First-principles data

## spinel cadmium gallate (space group Fd-3m, No. 227)
r²SCAN+D3(BJ) results
static relative permittivity: 11

## HfS2 (hafnium disulfide) (space group C2/m, No. 12)
DFT-r2SCAN results
static relative permittivity: 30
experiment: HfS2 (P-3m1): static permittivity 23.1 (in the basal plane, infrared reflectivity)

## AgBr (silver bromide) (space group P42/mnm, No. 136)
DFT-r2SCAN results
static relative permittivity: 6
experiment: AgBr (Fm-3m): static permittivity 13.1 (at 2 MHz)

## SnCuLa3Se7 (space group P63, No. 173), under biaxial strain of +2.4% in the (0001) plane
DFT-r2SCAN results
static relative permittivity: 18

## InCuSiS4 (space group I-4, No. 82), under biaxial strain of -0.5% in the (001) plane
r²SCAN+D4 results
static relative permittivity: 9

## Sc2S3 (scandium(III) sulfide) (space group R-3c, No. 167), under biaxial strain of -0.8% in the (11-20) plane
DFT-r2SCAN results
static relative permittivity: 20

## YLaO4 (space group P1, No. 1), under biaxial strain of +3% in the (010) plane
DFT-PBEsol results
static relative permittivity: 17

## SrTiO3 (STO) (space group R-3, No. 148), under biaxial strain of +1.5% in the (10-10) plane
DFT-PBEsol results
static relative permittivity: 18
experiment: unstrained SrTiO3 (Pm-3m): static permittivity 310 (293 K)

## gamma-germanium nitride, -1.5% uniaxial strain parallel to [111]
DFT-PBEsol results
static relative permittivity: 15
experiment: Ge3N4 (amorphous): static permittivity 8 (CVD film)

## NaGaSSe (space group I212121)
DFT-PBEsol results
static relative permittivity: 9

## Na2RbCsSe2 (space group P4mm, No. 99)
DFT-r2SCAN results
static relative permittivity: 8

## Ba4SeTe3 (space group Pmmm), -2.4% biaxial strain in the (001) plane, other dimensions held
DFT-r2SCAN results
static relative permittivity: 12